surface of amorphous InGaZnO₄, initially bare, where 7.7 O per nm² are each replaced by 2 F, recoil ejection of In from the surface, outward normal kick, In site with 2 In-O and 4 In-F bonds to the surface, 1.78 Å down from the uppermost atom, 1.16 nm² surface cell at 0 K by r2SCAN molecular dynamics (remark: not checked against measurements; a learned potential made the glass) -> outward kinetic energy left to the InF3 once it has escaped (estimated after a recoil of 9.751 eV) 1.03 eV, outward kinetic energy left to the InF3 once it has escaped (estimated after a recoil of 12.62 eV) 3.19 eV, outward kinetic energy left to the InF2 once it has escaped (estimated after a recoil of 20.05 eV) 7.75 eV